## CHCCH* dissociation into CHC* and CH* on Ir(100)
harmonic transition-state theory on RPBE//rev-vdW-DF2 results
log10 of the forward rate constant in s⁻¹ at 200 °C: 2.7
log10 of the forward rate constant in s⁻¹ at 300 °C: 4.5
log10 of the forward rate constant in s⁻¹ at 400 °C: 5.8
log10 k_b (s⁻¹ per site, unit coverages) at 300 °C: -2.9

## (2×1) Si(100) with one chlorine atom chemisorbed on each atom of the surface dimers, etch step (*Si)2(*SiCl)Si• + PF5(g) → (*Si)2(*SiCl)SiF + PF4(g) (the dangling bond taking F from PF5), A_cell = 1.18 nm²
transition-state theory on r2SCAN+rVV10 results
remark: this method missed its lab check on barriers; semilocal DFT tends to lower or remove radicals' barriers
log base 10 of the number of barrier crossings per second per open site from the gas at 25 °C and 1 Torr: -8.2
log base 10 of the number of barrier crossings per second per open site from the gas at 250 °C and 1 Torr: -3.4
log base 10 of the number of barrier crossings per second per open site from the gas at 600 °C and 1 Torr: -0.6
log₁₀[k(25 °C)/s⁻¹] for reaction from the adsorbed complex: -0.8
log₁₀[k(250 °C)/s⁻¹] for reaction from the adsorbed complex: 5.2

## the gas-phase protolysis Sc(OH)2Cl + H2O → Sc(OH)3 + HCl
ωB97X-D3(BJ) results
remark: a structure keeps a stray imaginary mode
entropy of reaction at 298 K and 1 bar: -5.5 J/(mol K)
ZPE correction to ΔH_rxn: -9.5 kJ/mol

## hydroxylated m-HfO2(-111) with 2.3 μ1-OH and 2.3 bridging OH per nm², ordered monolayer of the silanetriol C4H12O3Si (O-H* + R-Si(OH)3 → O-Si(OH)2R* + H2O, R = butyl), molecular coverage 2.29 nm⁻², 1 per periodic cell
rev-vdW-DF2 results
remark: this kind of calculation missed its lab check; the silanes aren't cross-linked; protons moved, so the layer isn't quite the equation's product; includes a rearrangement of the surface
d_SAM (top uncoated-surface atom to top adsorbate atom, excl. H): 3.2 angstrom

## aqueous cleavage of the Zn-O bond of Zn(OH)(H2O)2-OSn(OH)3 (a cluster model of an oxide of In, Ga, Zn or Sn, such as IGZO or ITO) by H2O2 (keeping its O-O bond), 3 additional explicit waters, etchant concentration 1 mol/L, via initial coordination of the entering group to the metal
PBE0-D3(BJ)/SMD//B3LYP-D4 results
remark: this method missed its lab check; includes the metal's uptake of water; the metal may hold too few waters; forms with a further bridge, which can be much lower, were left out
Gibbs free energy of association of the separated reactants into the reactant complex at 25 °C: -90.6 kJ/mol
free energy of the Zn–O bond-forming transition state TS1 relative to the isolated reactants at 25 °C: -75.0 kJ/mol
relative free energy ΔG of IM1 at 25 °C (bond still intact, new ligand other than water at the metal centre, separated reactants taken as zero): -73.8 kJ/mol
free energy of intermediate 2, with the bond unbroken and a new non-aqua ligand on the metal centre, relative to the isolated reactants at 25 °C: -79.5 kJ/mol
free energy of the third transition state (Zn-O bond breaking) with respect to the isolated reactants at 25 °C: -46.9 kJ/mol
relative Gibbs energy of the post-reaction complex (25 °C, separated reactants as zero): -60.7 kJ/mol

## gas-phase silylation MoH2Cp2 + SiHCl3 → MoH(SiCl3)Cp2 + H2
transition-state theory with Eckart tunneling on ωB97M-V//ωB97X-D3(BJ) results
remark: not checked against measurements; part of the path wasn't followed, so the barrier may be higher
base-10 logarithm of the limiting high-pressure rate constant k_∞ in cm³ molecule⁻¹ s⁻¹ at 100 °C: -35.5
base-10 logarithm of the limiting high-pressure rate constant k_∞ in cm³ molecule⁻¹ s⁻¹ at 200 °C: -30.9
base-10 logarithm of the limiting high-pressure rate constant k_∞ in cm³ molecule⁻¹ s⁻¹ at 300 °C: -27.9
base-10 logarithm of the limiting high-pressure rate constant k_∞ in cm³ molecule⁻¹ s⁻¹ at 400 °C: -25.7

## polar orthorhombic (Pca21) Hf0.75Zr0.25O2 with Ba on 6.25% of the cation sites and compensating vacancies on 3.12% of the O sites, stress-free, one quasi-random Hf23Zr7Ba2O62 cell
r2SCAN+rVV10 results
ECN of Ba: 6.7
average first-shell bond length of Ba: 2.603 angstrom
ECN of Hf: 6.6
average first-shell bond length of Hf: 2.128 angstrom
ECN of Zr: 6.3
average first-shell bond length of Zr: 2.131 angstrom

## gallium mononitride, Fe-F pair (Fe(Ga)–F(N)), charge +1, spin 2, about Cs symmetry, nucleus: Fe with 3 N at 1.94 to 1.95 Å, part of the defect and with the most spin
r2SCAN on HSE06 geometries results
remark: transition-metal guests' couplings missed their lab check; the orbital term is left out, and may be large
isotropic ⁵⁷Fe hyperfine coupling constant A_iso: -12.8 MHz
axial component T of the ⁵⁷Fe hyperfine tensor (A∥ = a_iso + 2T): -4.20 MHz

## O on N's site with added H near the interface of pseudomorphic Al0.25Ga0.75N on GaN(0001), at a depth of 4.2 Å in GaN, measured from interface 1 between its Ga face (0001) and Al0.25Ga0.75N
HISS results
remark: one site in one model; the passivant doesn't stay bonded at the defect; not checked against measurements
H binding energy E_b (free-atom reference, E_F at the GaN VBM, positive = bound): 3.05 eV
H binding energy E_b (free-atom reference, positive if bound, E_F at GaN midgap): 1.02 eV
H binding energy relative to the gas-phase atom (positive when bound, electron chemical potential at the GaN CBM): 1.59 eV

## gallium(III) antimonide, H-vacancy pair (H(i)–V(Ga)), minimum-energy configuration at every charge state
hybrid DFT (HSE06) results
remark: not checked against measurements
ΔE^f (q = -2, E_F = E_v, hydrostatic, ΔV/V_0 = -1.5%): -69 meV
ΔE^f (q = -2, E_F = E_v, hydrostatic, ΔV/V_0 = +1.5%): 53 meV
formation energy relative to the unstrained crystal at -2% biaxial strain in the (001) plane, most stable orientation, defect charge -2, Fermi energy at the valence band edge: -294 meV
formation energy relative to the unstrained crystal at +2% biaxial strain in the (001) plane, most stable orientation, defect charge -2, Fermi energy at the valence band edge: -223 meV
change in defect formation energy at -1% strain under uniaxial stress along [110] for charge state -2, most favorable orientation, Fermi level at the VBM: -152 meV
change in defect formation energy at +1% strain under uniaxial stress along [110] for charge state -2, most favorable orientation, Fermi level at the VBM: -51 meV

## alpha-Al2O3 (space group R-3c), Re on Al's site, charge +1, spin 3/2, about C3 symmetry, nucleus: Al with 6 O at 1.84 to 1.99 Å, 3.56 Å from the atom with the most spin, mean of 3 alike
r2SCAN on HSE06 geometries results
aluminum-27 nuclear quadrupole coupling eQV_zz/h: 2.66 MHz
Voronoi atomic spin population ρ: 0.005 electrons

## CH2CNH(a) → CH2CN(a) + H(a) on the Al-terminated (100) face of NiAl
optB88-vdW//rev-vdW-DF2 results
remark: the same calculation in rev-vdW-DF2 missed its lab check
energy barrier for the surface reaction from the adsorbed initial state: 1.32 eV
apparent activation energy relative to the gas-phase reactant: -2.14 eV

## carbon ingress at the stepped (211) face of rhodium, 1.4 C atoms/nm², from the lowest-energy site within 2.15 Å below the surface to the lowest-energy site at a depth of 2.15–4.3 Å
RPBE on rescaled rev-vdW-DF2 geometries results
remark: the same calculation in rev-vdW-DF2 missed its lab check
energy barrier for the entire pathway, neglecting zero-point vibrational energy: 1.88 eV

## elementary step SiH2I2* → SiH2I* + I* on the Si termination of NiSi2(111) at 15.6 nm⁻² Ni precoverage, slab cell with a surface area of 1.15 nm²
optB88-vdW//rev-vdW-DF2 results
remark: the same calculation in rev-vdW-DF2 missed its lab check on clean surfaces' barriers; an adsorbed state may be short-lived; it may split as it lands
energy barrier for the surface reaction from the adsorbed initial state: 0.07 eV

## gold, Mo–vacancy pair (V(Au)–Mo(Au)), in the lowest-energy configuration along its migration path
DFT (r2SCAN) results
site-projected magnetic moment at the solute, μ_solute: 2.5 μ_B
total magnetization change on defect formation: 3.8 μ_B

## cubic scandium trialuminide (space group Pm-3m), randomly placed Rh atoms on Al sites, concentration 16% on the aluminum sublattice, 12.0 per 100 sites overall
DFT (PBEsol) results
typical nearest-neighbor distance d(Rh–Rh): 2.97 angstrom
typical d_NN(Rh→Sc): 2.80 angstrom
typical d_NN(Rh→Al): 2.69 angstrom
typical nearest-neighbor distance d(Sc–Sc): 3.98 angstrom
typical d_NN(Sc→Al): 2.81 angstrom
typical nearest-neighbor distance d(Al–Al): 2.75 angstrom

## tetragonal SrTiO3 (space group I4/mcm), Mg on Ti's site, net spin 0 μB at charge 0 and 1 μB at charge -1, in a metastable form at charge -1
hybrid DFT (HSE06) results
remark: one charge is never the lowest (negative U); one vibration describes it poorly; depends on the cell's size; may include a distortion of the host itself; from an extrapolated curve; such values missed their lab check
dimensionless Huang–Rhys coupling constant S for the defect relaxing in charge state 0 from its charge -1 geometry: 70
dimensionless Huang–Rhys coupling constant S for the defect relaxing in charge state -1 from its charge 0 geometry: 160

## orthorhombic ordered Mg0.5Zn0.5O (space group Pmc21), Li on the Mg site, alloy with an ordered atomic arrangement
hybrid DFT (HSE06) results
remark: a lower state may be missing; the host's gap may be too narrow; not checked against measurements
donor level (+/0) above E_v: 0.50 eV
donor level (+/0) below E_c: 3.36 eV
acceptor level (0/-) above E_v: 0.78 eV
acceptor level (0/-) below E_c: 3.08 eV

## gas-phase oxygen transfer WCp2 + N2O → WOCp2 + N2
PW6B95-D3(BJ)//ωB97X-D3(BJ) results
remark: the same calculation in ωB97M-V missed its lab check on activation energies; spin-contaminated; strong spin-orbit coupling is left out; a far lower saddle may exist
activation enthalpy ΔH‡ at 298 K for the singlet pathway from isolated reactants: 36.4 kJ/mol

## one adsorbed W atom on a (111)-oriented Pt substrate compressed by 1.5% along both in-plane directions
DFT (PBEsol) results
remark: not checked against measurements
minimum activation energy for surface diffusion by hopping: 0.267 eV
exchange diffusion barrier with a surface atom: 1.190 eV

## ordered Hf0.5Zr0.5O2 (space group Pc), Y-Sc pair (Y(Hf)–Sc(Hf)), polar orthorhombic phase, Hf and Zr in alternate (001) planes, charge -1, spin 1/2, about C1 symmetry, nucleus: O with 2 Hf at 2.05 to 2.13 Å and 1 Zr at 2.17 Å, 4.96 Å from the atom with the most spin
hybrid DFT (HSE06) results
remark: this charge is never the stable one
smallest-magnitude principal value of the ¹⁷O hyperfine tensor: 0.31 MHz
oxygen-17 hyperfine interaction tensor eigenvalue with the middle absolute value: 0.46 MHz
principal component of A(¹⁷O) with the largest absolute value: -12.5 MHz
A_iso^core(¹⁷O): 3.54 MHz

## Sn on Ga's site with added H near the interface of amorphous Al2O3 on amorphous InGaZnO4, 2.5 Å into the amorphous InGaZnO4 from interface 2
HISS results
remark: one site in one model; not checked against measurements
E_reaction (passivation, H2 reservoir) at E_F = E_midgap of amorphous InGaZnO4, negative for exothermic: -1.78 eV

## O interstitial near the HfSiO4–Si(001) interface, 0.5 Å into the Si from interface 2, the lower (001) face of Si against HfSiO4, bonded to 2 Si at charge 0
DFT (r2SCAN) results
remark: one site in one model; shallow levels aren't counted
stable charge state throughout the Si band gap: 0.00 e

## the reactant complex of the gas-phase ligand exchange Ni(EtCp)2 + Al(CH3)3 → Ni(EtCp)(CH3) + Al(EtCp)(CH3)2, triplet
ωB97M-V//ωB97X-D3(BJ) results
remark: not checked against measurements
ΔH(298 K) relative to separated reactants: -46.7 kJ/mol